CoGe$_2$Hf$_6$ in P$\bar{6}$2m, #189 by r2SCAN → bare Drude plasma energy 3.56 eV, minimum Drude plasma frequency over polarization directions 2.28 eV, lowest plasmon energy 18.45 eV, fraction of incident sunlight absorbed by an opaque specimen 44 %, fraction of daylight transmitted by a 10-nm-thick film 25 %, hyperbolic spectral bandwidth Δ(ħω) 0.00 eV
Si$_2$Sn$_2$Y$_3$ in C2/m, #12 by r2SCAN → bare Drude plasma energy 3.34 eV, minimum Drude plasma frequency over polarization directions 2.94 eV, lowest plasmon energy 14.67 eV, fraction of incident sunlight absorbed by an opaque specimen 48 %, fraction of daylight transmitted by a 10-nm-thick film 27 %, hyperbolic spectral bandwidth Δ(ħω) 0.00 eV
CrGeO$_6$W in P4$_2$nm, #102 by r²SCAN+U → bandgap pressure coefficient α$_P$ 2.6 meV/GPa, calculated volumetric deformation potential of the energy gap -0.67 eV, d ln M/d ln V 0.26, B 253 GPa
HgI$_3$Mg in C2/m, #12 by r²SCAN+rVV10 → enthalpy of formation -0.79 eV per atom
As$_6$Ca$_3$YZr$_2$ in C2/m, #12 by r2SCAN → ρλ figure of merit along the worst transport axis 61.4 ×10⁻¹⁶ Ω m²
AlCo$_2$Ge in P4/mmm, #123 by r2SCAN → Im ε$_{inter}$ at ħω = 0.5 eV 16, Im ε$_{inter}$ at ħω = 0.75 eV 12, Im ε$_{inter}$ at ħω = 1 eV 9.5, Im ε$_{inter}$ at ħω = 1.25 eV 8.6, Im ε$_{inter}$ at ħω = 1.5 eV 9.6, Im ε$_{inter}$ at ħω = 2 eV 12
ZnNi2O4 in I41/a by r²SCAN+U → energy separation between the spin-up and spin-down valence band maxima 1.07 eV, conduction band edge splitting ΔE$_c$ between spin channels 1.53 eV
Ba$_3$O$_6$W in P2$_1$/c, #14 by r2SCAN → first-neighbor distance r(W–O) 1.93 Å, first-neighbor distance r(Ba–O) 2.58 Å